crystal; system; functional; d(C_ads–Rh_surf), shortest [Å]; d(O_ads–Rh_surf), shortest [Å]; d_C–H of the adsorbed species [Å]; d_C–O of the adsorbed species [Å]
HCHO adsorbed on Rh(111) precovered with 1.3 hfac per nm²; 1.57 nm² cell, hfac: hexafluoroacetylacetonate; rev-vdW-DF2; 2.08; 2.14; 1.10; 1.38